When K3 Li1 Si4 (Pnma, orthorhombic) is calculated with r²SCAN, the formation energy per atom is -0.16 eV atom⁻¹.

When Cd1 Ge3 In6 Mg2 P12 (I-42m, tetragonal) is calculated with r²SCAN, the modulus of elasticity in shear is 35 GPa and the Young's modulus is 91 GPa.

We ran r²SCAN on Ba1 Ge1 Si1 (P2_1/m, monoclinic) and found that its formation energy per atom is -0.54 eV atom⁻¹.

When B1 F7 S1 (P-4, tetragonal) (element: S) is calculated with the Bethe-Salpeter equation for an X-ray absorption spectrum (on r²SCAN's bands), the BSE absorption cross-section at the first S K-edge peak is 1.45 Mb.

We ran vdW-DF-cx on Ge1 Te7 Y2 (Cmm2, orthorhombic) and found that its formation energy per atom is -0.76 eV atom⁻¹.

We ran HSE06+D3 on Cl1 Ga1 S1 (Pmn2_1, orthorhombic) and found that its calculated E_g^dir is 4.44 eV, its ρ_calc is 3.28 g/cm³ and its E_compound − E_competing phases is -30 meV/atom.

We ran r²SCAN on the (112) facet of Re2 Ta2 V1 (I4/mmm, tetragonal) and found that its E_vac − E_F is 4.06 eV.

When Cu2 Hg1 Sn1 Te4 (I-42m, tetragonal) (temperature: 300, bands: hse06, doping: 20) is calculated with Boltzmann transport at a constant relaxation time (r²SCAN's bands fitted to HSE06's, with spin-orbit coupling), the Seebeck coefficient at 300 K and a hole concentration of 10²⁰ cm⁻³ in the constant relaxation time approximation is 86 uV/K, the conductivity effective mass at a hole concentration of 10²⁰ cm⁻³ and 300 K is 0.46 m0, the complexity factor (p-type, 10²⁰ carriers/cm³, 300 K) is 1.7, the peak thermoelectric power factor (PF) for holes at 300 K with a constant relaxation time of 10 fs is 4.6 μW/(cm K²), the best-axis power factor S²σ at optimal hole doping at 300 K for a relaxation time of 10 fs is 5.3 μW/(cm K²) and the p-type power factor anisotropy at 300 K (best-axis peak over worst-axis value at the same doping) is 1.3.

When VSbO4 (I41md) is calculated with r²SCANh, the calculated E_g^dir is 2.07 eV, the ρ_calc is 6.01 g/cm³ and the E_compound − E_competing phases is -20 meV/atom. In experiments on VSbO4 (P42/mnm), the density is 5980 kg/m³.

We ran r²SCAN+rVV10 on B4 F25 Mg2 Sb3 (P1, triclinic) and found that its net magnetic moment μ is 0.00 Bohr magnetons per atom.

We ran r²SCAN on PbGeF6 (R-3) and found that its formation energy per atom is -2.69 eV atom⁻¹.

We ran HSE06 on Ba1 Nb1 O6 Ti1 Tl1 (R3m, rhombohedral) and found that its calculated band-gap energy is 2.27 eV.

When BeGaBSe4 (I-4) is calculated with DD-RSH-CAM with spin-orbit coupling, the offset of the lowest direct gap above the band gap calculated with DD-RSH-CAM is 0.05 eV.

We ran r²SCAN on Co1 Fe4 Ni1 (P3m1, trigonal) and found that its formation energy per atom is -0.10 eV atom⁻¹.

When Al1 La1 O6 Sc1 Y1 (P2_1, monoclinic) is calculated with HSE06, the net magnetic moment μ is 0.00 Bohr magnetons per atom.

We ran r²SCAN on HfZrNbAl (Amm2) and found that its ρ_calc is 8.27 g/cm³, its E_compound − E_competing phases is 46 meV/atom, its cohesion energy is 5.77 eV atom⁻¹ and its DOS at E_F is 0.72 per eV per atom.